{"formula": "Hf₃Nb₄C₂N₅", "sg": "P1", "case": "P_N defect (site 3 of 5), 1/10 substitution", "xc": "HSE", "substitution energy E_sub [eV]": 3.1}
{"formula": "double perovskite Ca₂CrSbO₆", "xc": "MACE-MPA-0 (machine-learned potential)", "incompressibility [GPa]": 150}
{"formula": "GaAlB₂P₄ (010)", "sg": "Cm", "case": "3.5 Å thick film", "xc": "optB88-vdW", "VBM depth below vacuum [eV]": 6.0}
{"formula": "cadmium iodide", "sg": "C2/m", "xc": "MS-PBEl", "computed energy band gap [eV]": 2.7, "expt.": "CdI2 (phase not stated): band gap = 3.5 eV"}
{"formula": "TeSe₅ (100)", "sg": "C2", "case": "5.3 Å thick film", "xc": "rev-vdW-DF2", "computed direct band gap [eV]": 0.851}
{"formula": "V₂Pd (100)", "sg": "P4/nmm", "case": "7.4 Å thick film", "xc": "r2SCAN+D3(BJ)", "remark": "doubtful", "magnetic moment per atom [Bohr magnetons per atom]": 0.5}
{"formula": "Ba₄V₂Se₅S₃", "sg": "P1", "xc": "PET-OMat-S (machine-learned potential)", "cell volume per atom [Å3/atom]": 31}
{"formula": "BaMg₉Al₃", "sg": "P1̄", "xc": "GGA-PBEsol", "density of states N(E) averaged over approximately EF ± 0.4 eV [states/eV per atom]": 0.411}